First-principles data

With PBEsol, we obtain for monoclinic Bi₂Tl₂TeSe₃ (Cm) a mean distance from Se to its 6 nearest neighbours of 3.084 Å and a mean distance from Te to its 6 nearest neighbours of 3.211 Å.